crystal & space group & system & functional & result \\
\hline
O6 Pb2 Sn1 Zr1 & Amm2 & at a pressure of 6 GPa & PBE0@PBE & calculated Eg^dir 4.601 eV \\
Mg1 O4 Sn1 Zn2 & C2/m & at a pressure of 4 GPa & HSE06@PBE & calculated Eg^dir 2.026 eV \\
Co1 Ir2 Ru3 & C2/m & - & DFT-PBEsol & ΔEf 0.05 eV atom⁻¹ \\
Cd1 Te2 Zn1 & R3m & - & DFT-PBEsol & cell length a 4.432 Å; unit-cell edge length c 21.87 Å; density 5.797 g/cm3; avg. NN distance rNN 2.677 Å; shortest Zn–neighbor distance in the first coordination shell 2.626 Å; longest Zn–neighbour distance in the first coordination sphere 2.680 Å \\